Simulation summary

Formula; Space group; System; measured; Method; Result
Sr2MnWO6; P21/c, #14; -; -; HSE06 hybrid DFT; enthalpy of formation -2.61 eV/atom
KNiCoSe2; C222; double counting: fixed, bands: r2scan, kelvin: 600; -; r2SCAN+DMFT at 600 K with a fixed double counting, paramagnetic; "energy gap from paramagnetic DMFT 0.0 eV; largest long-time local moment (z component, paramagnetic DMFT) 1.50 μB"
GaMo2O6; P42/mnm, #136; -; -; r2SCAN meta-GGA; volume per atom 10.6 A^3/atom
Ca3Cu8O11; Pmmn, #59; -; -; r2SCAN+U+rVV10; "shear modulus G 35 GPa; E-modulus 90 GPa"
Gd2NbO5; P4mm, #99; -; -; r2SCAN meta-GGA; "maximum local magnetic moment 6.88 μB; volume magnetization μ_0M 0.00 T; magnitude of the spin polarisation P at the Fermi energy 0.00 %; energy of the lowest non-ferromagnetic order relative to the ferromagnetic state -16 meV per magnetic atom"
tungstia; P63, #173; -; WO3 (P21/c): band gap 2.6 eV; r2SCAN meta-GGA; calculated VBM–CBM gap 2.36 eV
VWO4; Pbcn, #60; -; -; PBEsol+DMFT at 600 K, paramagnetic; "maximum root-mean-square z component of the instantaneous local moment in DMFT 2.93 μB; largest long-time local moment (z component, paramagnetic DMFT) 2.79 μB; energy gap from paramagnetic DMFT 1.0 eV"
CoHf2Se6; P-3m1, #164; -; -; r2SCAN+rVV10; volume per atom 22.9 A^3/atom
CrFe3As3; P21/m, #11; -; -; r2SCAN+rVV10; "maximum local magnetic moment 2.80 μB; volume magnetization μ_0M 0.00 T; magnitude of the spin polarisation P at the Fermi energy 0.00 %; energy of the lowest non-ferromagnetic order relative to the ferromagnetic state -23 meV per magnetic atom"
Ba2TiSiO6; R-3m, #166; -; -; r2SCAN meta-GGA; enthalpy of formation -3.20 eV/atom
rhenium dinitride; P21/c, #14; -; -; r2SCAN meta-GGA; incompressibility 408 GPa
FeRhO2(SO4); P21/c, #14; -; -; r2SCAN+U+rVV10; enthalpy of formation -1.38 eV/atom